At the the study of adsorption in HSE06+D4 (starting from r2SCAN's structures) level, a (131)-oriented TiNb2C3 surface in C2/m shows an adsorption energy of H by HSE06+D4 of -0.03 eV.